rev-vdW-DF2 run on NbAl5 (space group C2/c), Zr substituting for Nb, 1 in 6 finished: density of states within about 0.4 eV of the Fermi level = 0.389 states/eV per atom
PBEsol+DMFT run on Fe (space group Fm-3m), (111) surface, 11.8 Å film finished: largest lasting moment of a d shell in the paramagnet = 1.120 μB, largest instantaneous moment of a d shell = 2.137 μB, mass enhancement of the quasiparticles = 2.162
r2SCAN run on Na2CdSTe (space group No. 156), (11-20)-oriented surface, 6.8 Å film finished: theoretical smallest direct gap = 2.150 eV
vdW-DF run on Mg2Pb4Se5I (space group No. 10), close pair (remark: doubtful: the cells may differ in a second way, such as a distortion that only some of them made, so their differences needn't come from the stated change) finished: interaction energy of the pair (negative for attraction) = -0.193 eV